Simulation summary

| Formula | System | Method | Remark | Result |
|---|---|---|---|---|
| amorphous InGaZnO4 | O atom (neighbours Ga at 1.87 Å (which has 4 O), Zn at 1.93 Å (4 O), In at 2.08 Å (5 O); 2.76 Å from the defect) at an O vacancy (charge +2; the missing O was bonded to 2 In and 1 Zn; nearest metals Zn at 2.0 Å, In at 2.1 Å, In at 2.3 Å, Zn at 2.7 Å and Zn at 3.1 Å) | HSE06 on r²SCAN geometries | such values missed their lab check; a learned potential made the glass | C_Q (e²qQ/h) of ¹⁷O 6.64 MHz; electric-field-gradient (EFG) asymmetry η 0.51 |
| amorphous In-Ga-Zn-O (In:Ga:Zn = 1:2:1) | O atom (bonded to 1 In, 1 Ga and 1 Zn; 2.65 Å from the defect) at interstitial H (charge -1; as H on metal; nearest metals Ga at 1.7 Å, In at 2.1 Å, In at 2.4 Å, Zn at 2.8 Å and In at 3.0 Å) | HSE06 on r²SCAN geometries | such values missed their lab check; a learned potential made the glass; usually not the lowest form at this charge; includes a lasting rearrangement of the glass | C_Q (e²qQ/h) of ¹⁷O 4.71 MHz |